Computed values

beta-InSe (under uniaxial strain of +2% in the [1-100] direction) was studied in optB88-vdW, where its V/N equals 31.3 A^3/atom.